r2SCAN+U+rVV10 run on FeOBr (iron oxybromide) (#29) finished: E_form = -1.15 eV atom⁻¹